crystal	space group	theory	remark	formation energy referenced to the Fm-3m phases of SrO and CaO [meV/atom]
Sr3CaO4	Pm-3m, cubic	LDA	-	39.10
SrCaO2	P4/mmm, tetragonal	PBE	doubtful: it includes the strain energy of another functional's geometry	48.25